Computed values

## La6Tl3In [Pmm2]
r²SCAN results
enthalpy of formation: -0.48 eV/atom

## W2IrRu [I4/mmm]
DFT-LDA results
enthalpy of formation: -0.14 eV/atom

## ordered Cd0.6Zn0.4Se0.4Te0.6 [No. 160]
PET-OMat-S (machine-learned potential) results
enthalpy of formation: -0.53 eV/atom

## KLi2Bi [Pmmn]
DFT-LDA results
enthalpy of formation: -0.55 eV/atom

## Ta3Rh [No. 225]
rSCAN results
enthalpy of formation: -0.22 eV/atom

## ordered Hg0.2Zn0.8S0.4Te0.6 [No. 160]
r²SCAN results
enthalpy of formation: -0.55 eV/atom

## ordered Cd0.25Hg0.5Zn0.25Te [No. 160]
PET-OMAD-S (machine-learned potential) results
enthalpy of formation: -0.25 eV/atom

## AuAgBr6 [R-3]
PET-MAD-S 1.6 (machine-learned potential) results
enthalpy of formation: -0.26 eV/atom